Simulation summary

When MgBr2 [P-3m1] is calculated with r2SCAN+rVV10 and r2SCAN, the strongest infrared line is 208 cm-1, the strongest infrared line's intensity is 503 km/mol, the total infrared intensity is 616 km/mol and the highest polar longitudinal frequency is 340 cm-1.
When AlB2-type ZrB2 (for T = 600 K) is calculated with r2SCAN meta-GGA (remark: metallic, and in good metals electrons carry most of the heat; by r2SCAN, their part is 140 W/(m K) at 300 K; the lattice part leaves out scattering by electrons, so may be too high), the lattice thermal conductivity is 38 W/(m K), the isotopically pure lattice thermal conductivity is 47 W/(m K), the lattice thermal conductivity in 100 nm grains is 22 W/(m K), the lattice thermal diffusivity is 11 mm²/s, the isochoric heat capacity is 3.55 MJ/(m³ K) and the heat capacity weighted anharmonic linewidth percent of frequency is 0.84.
When Ba4Ti3O10 [I4/mmm] is calculated with r2SCAN meta-GGA, the mean electronic permittivity is 5.36.
We ran HSE06 + spin-orbit coupling on electrons in SrCaZnSbAs [Cmc21] and found that its Seebeck coefficient at 900 K (doping 1e+18 per cm³) is -503 μV/K, its Seebeck coefficient at 900 K (doping 1e+19 per cm³) is -339 μV/K and its Seebeck coefficient at 900 K (doping 1e+20 per cm³) is -161 μV/K.